Calculated properties

Pb2HfTiO6 (space group P4/mmm) by DFT-r2SCAN → theoretical band gap 2.02 eV
Zr4AsP3 (space group Pm-3m) by DFT-PBEsol (remark: doubtful) → energy of formation -1.36 eV per atom
ZnGeIn2O5 (space group P3m1) by DFT-HSE06 (remark: doubtful: it includes the strain energy of another functional's geometry) → energy of formation -1.18 eV per atom
Rh3NiAl4 (space group P4/mmm) by DFT-PBEsol → energy of formation -0.98 eV per atom
WLi6 (space group Fm-3m) by OFR2 (remark: doubtful: a missing or small moment may come from starting with too little spin, or none) → density of states within about 0.2 eV of the Fermi level 1.845 states/eV per atom
Hf2Co2Pt (space group P4/mbm) by DFT-HSE06 → volume 15.8 Å³ per atom
TaW3Cu2 (space group Cmmm), +3% strain along the [010] axis, no transverse cell relaxation by DFT-r2SCAN (remark: doubtful) → energy relative to the unstrained cell 14.77 meV/atom
CoNiB (space group Aem2), (100) plane strained biaxially by +0.75% by DFT-PBEsol (remark: doubtful) → net moment 0.17 μB per atom